Formula	Case	Method	Bader charge of S (mean over 4 atoms 2.5 Å from the defect's centre) [e]	Bader charge of Zn (mean over 12 atoms 3.8 Å from the defect's centre) [e]
zinc-blende ZnS	point defect Ag_Zn, defect charge of -1	r²SCAN	-0.91	0.94